Within LDA on r²SCAN+rVV10 geometries, a shorted capacitor of tetragonal (P4mm) PbTiO3 (001) between Ir(001) electrodes (16 cation planes thick, ending in TiO2 below and PbO above, fcc Ir strained to fit the film, abrupt single-domain model) (remark: not checked against measurements; carriers spilled into the film in r2SCAN+rVV10, so barriers and fields reflect a pinned band edge, not the interface) is found to have a ferroelectric modulation of the two-interface mean electron barrier (P↑ minus P↓) of 0.56 eV. Within harmonic transition-state theory on optB88-vdW//rev-vdW-DF2, the surface step Al(CH<sub>3</sub>)<sub>2</sub>Cl(ads) → Al(CH<sub>3</sub>)Cl(ads) + CH<sub>3</sub>(ads) on Al/Ni-terminated NiAl(110) with a preadsorbed CH<sub>3</sub> coverage of 7.5 nm⁻² (0.94 nm² cell) (remark: the same calculation in rev-vdW-DF2 missed its lab check on clean surfaces' barriers; an adsorbed state may be short-lived; the layer has a lower arrangement that the search missed; the barrier may be far too high, as the path may not begin at the reactant's lowest pose; the saddle has no imaginary mode on a rigid slab; the layer rearranges into a higher form than its reference, and a lower one may exist; may be too fast, as any rise to the separated fragments isn't counted) is found to have a log₁₀ of the forward rate constant k<sub>f</sub> (s⁻¹) at 200 °C of -3.8, a log₁₀ of the forward rate constant k<sub>f</sub> (s⁻¹) at 300 °C of -1.4 and a log₁₀ of the forward rate constant k<sub>f</sub> (s⁻¹) at 400 °C of 0.2. the reaction SiCl* + H* → HCl* + Si* on Rh(211) was studied in rev-vdW-DF2 (remark: this method missed its lab check; a lower path, on which other bonds change too, may exist; the path's real top is probably higher; probably too high; only an estimate, as no saddle converged; a reactant or product has no intact minimum), where its E<sub>a</sub> relative to separately adsorbed reactants equals 2.85 eV. Within r²SCAN+rVV10, Mg3 cluster on Pt(111) (lowest flat-lying form) (remark: the program warned about an electronic state) is found to have a minimum Mg-Mg interatomic distance in the cluster of 3.15 angstrom, a distance to the nearest surface Pt atom of 2.51 angstrom, a Q<sub>Bader</sub> of the cluster of 3.89 e, a sum of the Hirshfeld spin moments of the cluster atoms of 0.0 Bohr magnetons and an E<sub>adh</sub>, frozen free-cluster reference (positive = bound) of 9.37 eV. One N2 molecule in amorphous Si<sub>30</sub>B<sub>8</sub>O<sub>72</sub> (borosilicate glass, 4 B : 15 Si) (at one cell's bottleneck, in a ring of 6 Si, 2 B and 8 O atoms, centred 2.04 Å from the nearest atom of the undisturbed glass, closest contact N to O 2.47 Å) was studied in PBE0-D3(BJ) on r²SCAN+rVV10 geometries (remark: not checked against measurements; the glass is a bond-switching model), where its permeation barrier (highest point on the lowest-barrier path through the glass, relative to the free gas) equals 1.14 eV and its overall diffusion barrier along the optimal minimum-energy path (MEP) through the glass, referenced to the lowest-energy site equals 1.43 eV. Within RPBE at r²SCAN's lattice, Ge on Y's site next to N on O's site in cubic Y2O3 (Ia-3) (charge +3, C1 symmetry, local vibrational mode: the 2nd highest of 2, mainly a stretch of Ge-N) (remark: its lab check passed, but had no case like this; may lie within the host's longitudinal optical band) is found to have a harmonic vibrational wavenumber of 618 cm-1. The etch step (*N)2(*NH)GaF → the surface without it + GaF(g) (GaF leaving; once the site has reacted with 1 HF) on uncovered GaN (10-10) crystal face (0.99 nm² cell) was studied in rev-vdW-DF2//r²SCAN+rVV10 (remark: not checked against measurements), where its reaction energy to separated products equals 5.76 eV and its desorption energy E<sub>des</sub> of the volatile product equals 2.50 eV. A Cd<sub>Zn</sub> center in ordered Mg<sub>0.5</sub>Zn<sub>0.5</sub>Se (P-4m2) (an ordered alloy) was studied in DD-RSH-CAM (remark: a charge may not be stable), where its E(+2/0) - E<sub>VBM</sub> equals 0.07 eV and its E<sub>CBM</sub> - E(+2/0) equals 3.68 eV. Within r²SCAN+rVV10, a short-circuited LaNiO<sub>3</sub>(001)/wurtzite GaN(0001)/LaNiO<sub>3</sub>(001) capacitor with LaO-terminated electrodes (8 cation planes thick, cubic perovskite LaNiO3 strained to fit the film, single domain, planes counted from the interface that the polarization points away from) (remark: not checked against measurements; an electrode reconstructed; an interface reacted) is found to have an out-of-plane polar offset Δz(cation–anion) at cation plane 1 of 0.95 angstrom, an out-of-plane polar offset Δz(cation–anion) at cation plane 2 of 0.62 angstrom, an out-of-plane polar offset Δz(cation–anion) at cation plane 3 of 0.62 angstrom, an out-of-plane polar offset Δz(cation–anion) at cation plane 4 of 0.63 angstrom, an out-of-plane polar offset Δz(cation–anion) at cation plane 5 of 0.63 angstrom and an out-of-plane polar offset Δz(cation–anion) at cation plane 6 of 0.62 angstrom. Within GGA-PBEsol, migration of the Zn<sub>Ta</sub>–V<sub>Ta</sub> pair in tantalum (Im-3m) (path: the lowest for long-range travel) is found to have a migration energy barrier of 0.83 eV. heavily iodine-doped ZnSe (F-43m, 1.4×10²¹ dopant atoms/cm³ on 6.25% of the selenium sites) (periodic array of neutral dopants, at the undoped r2SCAN lattice, no spin-orbit coupling) was studied in TASK on r²SCAN geometries (remark: the same calculation in HSE06 missed its lab check; the sampled k-points may miss some valleys), where its Fermi energy referenced to the VBM equals 3.984 eV, its increase in the optical absorption threshold energy equals 1.309 eV, its electron conductivity effective mass equals 0.422 m₀ and its unscreened Drude plasma energy equals 2.12 eV. The O<sub>As</sub>–V<sub>Ga</sub> complex in zinc-blende gallium arsenide (F-43m) (charge 0, C3v symmetry) was studied in HSE06 at r²SCAN's lattice (remark: another spin is lower in r2SCAN), where its average O–Ga bond length (3 bonds of the defect O, 64-site supercell, single k-point) equals 2.001 angstrom. the elementary step MoO<sub>2</sub>I<sub>2</sub>* → MoO<sub>2</sub>I* + I* on CO-covered Mo(110) with 10.7 preadsorbed CO per nm² (1.12 nm² cell) was studied in rev-vdW-DF2 (remark: this method missed its lab check on clean surfaces' barriers; the barrier may be too high, as the path starts above the reactants' lowest state; the saddle has no imaginary mode on a rigid slab; the layer rearranges into a higher form than its reference, and a lower one may exist), where its transition-state energy relative to the gas-phase reactant equals -0.44 eV and its coverage-induced shift of the transition-state energy from its clean-surface value, both relative to the gas phase equals 5.49 eV. Within RPBE, diffusion of the pair of substitutional Si and a vacancy on Cu sites along the Σ5 (310)[001] symmetric tilt grain boundary in θ-CuAl2 (remark: not checked against measurements; the defect's lowest form includes an antisite, and might come apart; a path might leave an antisite behind; a lower path may exist) is found to have an energy barrier to migration along [001] of 1.05 eV, an energy barrier to migration along [1-30] of 2.07 eV, a minimum migration barrier over directions, relative to the bulk value of 0.16 eV and a migration barrier in the easiest direction minus the bulk's, plus the segregation energy of -0.22 eV. tetragonal (P42/nmc) HfO2 with La on 12.5% of the cation sites, Si on 6.25% of the cation sites and compensating vacancies on 3.12% of the O sites (stress-free, one quasi-random Hf26La4Si2O62 cell) was studied in r²SCAN+rVV10 (remark: not checked against measurements; the tetragonal cell is distorted, and is tetragonal only on average), where its minimum pseudocubic lattice parameter equals 5.122 angstrom, its middle pseudocubic lattice parameter equals 5.169 angstrom and its longest pseudocubic axis equals 5.176 angstrom. Within HSE, the F<sub>O</sub>–N<sub>O</sub> complex in theta-alumina (charge +1, spin 1/2, on the O site with 3 Al at a mean 1.83 Å and the O site with 3 Al at a mean 1.79 Å, about C1 symmetry, nucleus: O with 3 Al at 1.76 to 1.89 Å, 2.72 Å from the atom with the most spin) is found to have a ¹⁷O hyperfine coupling (A<sub>xx</sub> + A<sub>yy</sub> + A<sub>zz</sub>)/3 of -2.29 MHz, an anisotropic ¹⁷O hyperfine coupling constant b (A∥ = a + 2b) of -2.78 MHz, a C<sub>Q</sub>(¹⁷O) of 3.31 MHz, a quadrupole asymmetry parameter of 0.15, an atomic spin population (Voronoi partitioning) of 0.013 electrons and a PAW-sphere p spin population of the atom of 0.012 electrons.